First-principles data

Formula; Space group; System; Theory; Remark; Result
Mo; #229; substitutional Cu solute on the Mo site at a coherent (112) twin boundary; PBEsol on r2SCAN geometries; not checked against measurements; "segregation energy (on the site nearest the fault plane, negative if bound) -0.071 eV; segregation energy (on the lowest site near the fault, negative if bound) -0.324 eV"
ZnO; #186; P solute atom at an O lattice site near the I2 SF on (0001), charge state -1; PBEsol on r2SCAN geometries; not checked against measurements; segregation energy (on the site nearest the fault plane, negative if bound, from the side of the polar fault on which the guest's energy is lower) -0.030 eV
GaAs; #216; substitutional Si solute on the Ga site at a coherent (111) twin boundary, rotational twin, charge state +1; HSE06 on r2SCAN geometries (VASP); "not checked against measurements; uncertain by about 0.005 eV from the potential step across the fault"; "segregation energy (on the site nearest the fault plane, negative if bound, from the side of the polar fault on which the guest's energy is lower) 0.006 eV; segregation energy (on the lowest site near the fault, negative if bound, from the side of the polar fault on which the guest's energy is lower) -0.016 eV"
Si; #227; Pd interstitial at the (111) ISF, charge state 0; HSE06 on r2SCAN geometries (VASP); not checked against measurements; segregation energy (on the lowest site in the fault, negative if bound) -0.101 eV